DFT-r2SCAN gives a free-standing 2D crystal of ordered Sn₀.₇₅Ge₀.₂₅O (remark: doubtful: it relaxed to a cell whose proportions differ from the given one's by over 8%) an orientationally averaged effective hole mass (harmonic average) of 1.220 m₀ and a mixing enthalpy ΔH_mix with respect to SnO and GeO in the same 2D structure of -0.402 meV per atom. DFT-PBE predicts that neutral In on the Mn site (In_{Mn}) in tetragonal InMn₂LiTe₄ (space group I4̄2m, No. 121) (32 atoms per supercell) (remark: doubtful: the moment doesn't fit the electron count, so bands are partly filled on this k-mesh) has a cell spin magnetic moment of 4.25 Bohr magnetons and a highest spin moment of any atom of 3.978 Bohr magnetons. GFN1-xTB (tight binding) predicts that rhombohedral SnTiSi₈C₁₀ (space group R3m, No. 160) has a K_0 of 195 GPa. PW91 gives a neutral Si-on-Sn antisite in SnSi2C3 (space group P3m1) (54-atom cell, from the pure elements) (remark: doubtful: it includes the strain energy of another functional's geometry) a defect formation energy of -3.46 eV.